diamond cubic Si [Fd-3m, #227], Mn in an interstitial position (Mn<sub>i</sub>), charge +1, spin 2, about C3v symmetry, nucleus: Si with 4 Si at 2.35 to 2.43 Å and 1 Mn at 2.78 Å, 2.78 Å from the atom with the most spin, mean of 3 alike by HSE06 -> Voronoi spin population of the atom -0.016 electrons, s-projected spin magnetization within the atom's PAW sphere 0.001 electrons, p contribution to the site's PAW-sphere spin magnetisation -0.008 electrons, d contribution to the site's PAW-sphere spin magnetisation 0.002 electrons
α-quartz SiO2 [P3221], Hf on Si's site next to a vacancy of O, charge -1, spin 1/2, about C1 symmetry, nucleus: Si with 4 O at 1.58 to 1.63 Å, 3.23 Å from the atom with the most spin by r2SCAN on HSE06 geometries (remark: a lower, rearranged state exists) -> Voronoi spin population of the atom 0.009 electrons